DFT results

| Compound | Symmetry | System | Functional | Remark | p contribution to the site's PAW-sphere spin magnetisation [electrons] |
|---|---|---|---|---|---|
| alpha-quartz GeO2 | P3121 | vacancy of O next to interstitial H, charge 0, spin 1/2, about C1 symmetry, nucleus: O with 1 H at 0.98 Å and 2 Ge at 1.80 to 2.17 Å, 3.75 Å from the atom with the most spin | HSE06 | this charge is never the stable one | 0.011 |